With rev-vdW-DF2//r2SCAN+rVV10, we obtain for the reaction O-Zr(C5H5)(NMe2)2* + H2O2 → O-Zr(C5H5)(NMe2)(OOH)* + HNMe2 (co-reactant's ligand exchange; following O-H* + ZrCp(NMe2)3 → O-Zr(C5H5)(NMe2)2* + HNMe2; the grafted Zr is bonded to one O of the surface) on α-cristobalite SiO$_2$(101) with a single-silanol density of 4.9 nm⁻² (slab area 1.63 nm² per cell) (remark: r2SCAN+rVV10 missed its lab check on barriers; a barrierless path may exist; a lower path may exist) an energy barrier relative to the adsorbed reactants of 0.01 eV, a relative energy of the TS (separated reactants = 0) of -0.38 eV, a reverse barrier height measured from the adsorbed product state of 0.86 eV and an overall energy barrier including desorption (largest rise from any state to a subsequent one) of 0.55 eV.